DFT results

Crystal	Symmetry	System	Theory	Remark	Lowest optical phonon frequency at Γ (imaginary shown as negative) [cm^-1]
hcp Ni	-	-	PBEsol	-	142.4
NbAl2	I4/mmm, no. 139	pressurized to 3 GPa	PET-OMAD-S (machine-learned potential)	-	250.3
CdZnTe2	R3m	-	Stillinger-Weber (force field)	-	54.03
CuZrO3	R3, no. 146	-	SevenNet-0 (machine-learned potential)	not the ground state	39.40